RbRhS2 (space group P-3m1) / PBEsol+DMFT / largest screened d-shell local moment in the paramagnetic phase: 0.047 μB / largest instantaneous d-shell moment m_inst: 1.160 μB
ordered TiSi0.75Ge0.25Se (space group I-42m, No. 121) / OFR2 / formation energy from the elements: -0.90 eV atom⁻¹
potassium selenate (space group I4/mmm, No. 139) / MACE-MPA-0 (machine-learned potential) / formation energy from the elements: -1.17 eV atom⁻¹ [measured: K2SeO4 (orthorhombic, Pnma): formation enthalpy = -1120 kJ/mol]
ordered HgS0.8Se0.2 (space group R3m, No. 160) / MACE-MPA-0 (machine-learned potential) / B0: 46 GPa
AuCuGa (space group P3m1) / DFT (r2SCAN) / D(E) averaged from about 0.2 eV below to about 0.2 eV above EF: 0.284 states/eV per atom / mean carrier speed at the Fermi energy: 9.456 10⁵ m/s / orientationally averaged unscreened plasma frequency: 7.460 eV / ωp (basal plane): 7.920 eV / c-axis Drude plasma frequency: 6.440 eV / bulk resistivity × MFP, directional mean: 9.915 10⁻¹⁶ Ω m²
bismuth gallium fluoride BiGaF6 (space group R-3, No. 148) / hybrid DFT (HSE06) / calculated lowest direct bandgap: 6.654 eV / hole effective mass (harmonic mean over directions): 1.453 m0
Ba2MnZn2Sb2O2 (space group I4/mmm, No. 139) / DFT (PBEsol) / min. optical phonon freq. at Γ (imag. as negative): 46.87 cm^-1
Cu3In (space group Pm-3m) / DFT-LDA / calculated E_gap: 0.00 eV
Sn2SiS2Se4 (space group P3m1, No. 156) / DFT-LDA (remark: doubtful: the gap is so narrow that the bands may be crossed or inverted) / calculated lowest direct bandgap: 0.569 eV
C4F12P2 (space group P-1, No. 2) / rVV10 / min. optical phonon freq. at Γ (imag. as negative): 24.82 cm^-1
SiCl3 (space group R-3, No. 148), external pressure of 4 GPa / PET-OMAD-S+D3(BJ) (machine-learned potential) (remark: without LO-TO splitting) / highest-frequency Γ mode without LO–TO splitting: 644 cm^-1
Mg3CuGa3Ge2 (space group P-62m) / DFT (PBEsol) / formation energy from the elements: -0.17 eV atom⁻¹
zirconium aluminum carbide ZrAlC (space group P4/nmm, No. 129) / LAK / D(E) averaged from about 0.2 eV below to about 0.2 eV above EF: 0.304 states/eV per atom
Ag3Cl2At (space group Imm2) / DD-r2SCANH / calculated E_gap: 2.76 eV
BeCd2Te3 (space group Cmc21) / DFT (r2SCAN) / min. optical phonon freq. at Γ (imag. as negative): 36.05 cm^-1 / mean κ_lat (T = 300 K): 4.711 W/(m K) / mean phonon thermal conductivity κph at 300 K, excluding phonon-isotope scattering: 4.803 W/(m K)
ordered Ga0.2Al0.8Sb (space group I-4m2, No. 119) / DFT (PBEsol) (remark: doubtful) / total (electronic + ionic) dielectric constant: 15.0